DFT results

MgTiO3 (magnesium metatitanate) (R32), R32 atomic arrangement with 12% mixed pairs; SCAN+rVV10 (remark: doubtful: it includes the strain energy of another functional's geometry); energy relative to the R-3 ordering with 25% unlike pairs: 193.2 meV atom⁻¹
MgGeO3 (magnesium metagermanate) (R3), R3 atomic arrangement with 88% mixed pairs; r²SCAN; energy relative to the R-3 ordering with 25% unlike pairs: 72.65 meV atom⁻¹
ZnTiO3 (zinc metatitanate) (R-3), R-3 atomic arrangement with 38% mixed pairs; LAK (remark: doubtful: it includes the strain energy of another functional's geometry); energy relative to the R-3 ordering with 25% unlike pairs: 33.80 meV atom⁻¹